| crystal | space group | theory | result |
|---|---|---|---|
| TlH5P2O8 | C2/c | HSE06 | calculated least direct gap 6.65 eV; calculated band gap with spin-orbit coupling 6.23 eV; calculated least direct gap with spin-orbit coupling 6.23 eV |
| C<sub>6</sub>H<sub>8</sub>O<sub>6</sub> | P2<sub>1</sub>, no. 4 | HSE06 | calculated least direct gap 6.24 eV; calculated band gap with spin-orbit coupling 6.19 eV |
| CaEu3N2H2 | Cm | HSE06 | calculated least direct gap 0.97 eV |
| SrYAgS<sub>3</sub> | C2/m, no. 12 | HSE06 | calculated least direct gap 1.82 eV; calculated band gap with spin-orbit coupling 1.77 eV |
| dibarium trisilicate | P2<sub>1</sub>/c, no. 14 | HSE06 | calculated least direct gap 6.30 eV; calculated band gap with spin-orbit coupling 6.30 eV |
| Pd(AsF<sub>6</sub>)Br | P1, no. 1 | HSE06 | calculated least direct gap 1.52 eV; calculated band gap with spin-orbit coupling 1.38 eV |
| RaAg<sub>2</sub>SnS<sub>4</sub> | I222, no. 23 | HSE06 | calculated least direct gap 2.03 eV; calculated band gap with spin-orbit coupling 1.44 eV; calculated least direct gap with spin-orbit coupling 2.03 eV |
| K<sub>4</sub>AtO<sub>5</sub> | I4, no. 79 | r2SCAN | calculated least direct gap 0.93 eV; calculated band gap with spin-orbit coupling 0.83 eV |